Computed values

| formula | case | functional | remark | lattice thermal conductivity at 300 K (1e17 defects/cm³) [W/(m K)] | lattice thermal conductivity at 300 K (1e18 defects/cm³) [W/(m K)] | lattice thermal conductivity at 300 K (1e19 defects/cm³) [W/(m K)] | lattice thermal conductivity at 300 K (1e20 defects/cm³) [W/(m K)] |
|---|---|---|---|---|---|---|---|
| 4H-silicon carbide | substitutional Sn impurity at the C site (Sn(C)), 4H polytype, hexagonal (h) C site, charge +2, no free-carrier scattering, averaged over directions | r²SCAN + T-matrix and Boltzmann transport | this method missed its lab check on dopants that give free carriers; the defect's scattering is probably a little low; rough, as its electronic state depends on the k-points | 423 | 385 | 257 | 104 |